Simulation summary

Task: estimate the SG4 result for the (110) surface of HfTaC2 [P4/nmm] (11.3 Å film) (remark: doubtful).
Answer: density of states within about 0.2 eV of the Fermi energy 0.277 states/eV per atom

Task: estimate the DFT (PBEsol) result for the (110) surface of TaNb2As [I-4] (14.5 Å film).
Answer: density of states within about 0.2 eV of the Fermi energy 0.812 states/eV per atom

Task: estimate the r2SCAN meta-GGA result for the (100) surface plane of Ba1 Pd2 Sb1 Sn1 [P4/nmm] (4.7 Å film).
Answer: density of states within about 0.2 eV of the Fermi energy 0.708 states/eV per atom

Q: What does MVS give for a (100) slab of Ir1 Sn4 (about 13 Å thick) (remark: doubtful)?
A: The density of states within about 0.2 eV of the Fermi energy is 0.429 states/eV per atom.

Task: estimate the DFT (PBEsol) result for the (101̄0) surface plane of Ga1 Hf6 Sb2 [P6̄2m] (6.5 Å film).
Answer: density of states within about 0.2 eV of the Fermi energy 1.250 states/eV per atom

Task: estimate the r2SCAN meta-GGA result for the (0001) surface of PuCl3 [P63/m] (6.2 Å film) (remark: doubtful).
Answer: density of states within about 0.2 eV of the Fermi energy 0.892 states/eV per atom and near-EF spin polarization 100 %

Task: estimate the OFR2 result for the (100) surface of Pd8Cu3 [C2/m] (8.3 Å film).
Answer: density of states within about 0.2 eV of the Fermi energy 1.380 states/eV per atom

Task: estimate the DFT (PBEsol) result for the (100) surface of YCoSi [P4/nmm] (5.9 Å film).
Answer: density of states within about 0.2 eV of the Fermi energy 0.892 states/eV per atom

Q: What does HISS give for Ag1 Ge2 La2 Pd1 [P6̄m2]?
A: The density of states within about 0.2 eV of the Fermi energy is 0.317 states/eV per atom.

Task: estimate the r2SCAN meta-GGA result for the (001) surface plane of Cu3 Ni1 [Pmmn] (4.3 Å film).
Answer: density of states within about 0.2 eV of the Fermi energy 0.540 states/eV per atom

Task: estimate the r²SCAN+SOC result for the (11-20) surface of Zr2AlC [R-3m] (8.2 Å film).
Answer: density of states within about 0.2 eV of the Fermi energy 0.675 states/eV per atom

Task: estimate the DFT-LDA result for Co1 Cu2 Sc3 [Cmmm].
Answer: density of states within about 0.2 eV of the Fermi energy 0.734 states/eV per atom and maximum atom-resolved spin moment 0.000 μ_B

Task: estimate the r2SCAN meta-GGA result for the (11-20) surface of NiAs-type TiSe [P63/mmc] (10.1 Å film).
Answer: density of states within about 0.2 eV of the Fermi energy 0.692 states/eV per atom

Q: What does DFT (PBEsol) give for the (110) surface plane of Ag2 Al1 Sc2 [Cmmm] (8.4 Å film)?
A: The density of states within about 0.2 eV of the Fermi energy is 1.010 states/eV per atom.

Q: What does DFT (PBEsol) give for a (110) slab of Fe1 In1 Zr2 (about 9 Å thick (on the ordered crystal's own axes))?
A: The density of states within about 0.2 eV of the Fermi energy is 0.715 states/eV per atom and the maximum atom-resolved spin moment is 0.000 μ_B.

Task: estimate the DFT (PBEsol) result for the (101̄0) surface plane of Cu1 Mg1 Sb1 [P6₃mc] (11.2 Å film).
Answer: density of states within about 0.2 eV of the Fermi energy 0.199 states/eV per atom